First-principles data

Task: estimate the PBEsol result for Nowotny–Juza lithium zinc phosphide (under 4 GPa pressure).
Answer: CBM effective mass 0.31 mₑ

Measurements on BP (F-43m) find an electron mass of 0.67 m_e (zincblende, 300 K).
Task: estimate the PBE result for zinc blende boron monophosphide (F4̄3m).
Answer: CBM effective mass 0.31 mₑ

Q: What does GLLB-SC give for B3 aluminum monophosphide (+2% uniaxial deformation along [001], cell otherwise fixed)?
A: The CBM effective mass is 0.34 mₑ.

When unstrained SiC (zincblende, F-43m) is measured, the electron mass is 0.31 m_e.
Q: What does PBEsol give for 3C-SiC (F-43m) (+2% uniaxial strain along [110])?
A: The CBM effective mass is 0.30 mₑ.

Task: estimate the LDA result for ordered Sn₀.₅Si₀.₅O₂ (I4̄) (at the lattice parameters of GeSiO₄).
Answer: CBM effective mass 0.50 mₑ

Q: What does GLLB-SC give for ZrSiC₂ (P3m1) (remark: doubtful)?
A: The CBM effective mass is 0.31 mₑ.

Task: estimate the TASK result for MgGeN₂ (magnesium germanium nitride) (R3̄m).
Answer: CBM effective mass 0.44 mₑ

In the lab, unstrained ZnO (P63mc) shows an electron mass of 0.24 m_e (298 K).
Q: What does r²SCAN give for wurtzite zinc monoxide (P6₃mc) (ε_biax = +2.25% in the (0001) plane, all other strains zero)?
A: The CBM effective mass is 0.18 mₑ.

Q: What does PBEsol give for fluorite ceric oxide (biaxial ε∥ = +2.25%, (001) plane) (remark: doubtful)?
A: The CBM effective mass is 3.37 mₑ.

Q: What does r²SCAN give for GaB₂N₂P (P3m1) (at the lattice parameters of AlB₂N₂P)?
A: The CBM effective mass is 0.41 mₑ.

Q: What does r²SCAN give for calcite (calcium carbonate)?
A: The CBM effective mass is 1.85 mₑ.

Task: estimate the PBEsol result for CaAlSiH (P3m1) (biaxial ε∥ = -3%, (0001) plane).
Answer: CBM effective mass 0.35 mₑ